DFT results

Formula & Symmetry & Method & Result \\
\hline
La3OZn & Imma & r2SCAN+rVV10 & interband ε2 (3 eV) 6.6; interband ε2 (5 eV) 4.7 \\
Ga4La5Mg4 & I4/m & DFT (r2SCAN) & electrons per atom (filled shells, La 5d) 2.2; band centre from the Fermi level (filled shells, La 5d) -1.39 eV; electrons per atom (filled shells, La 4f) 0.1; band centre from the Fermi level (filled shells, La 4f) -0.88 eV; electrons per atom (filled shells, Ga 4s) 1.3; band centre from the Fermi level (filled shells, Ga 4s) -6.02 eV \\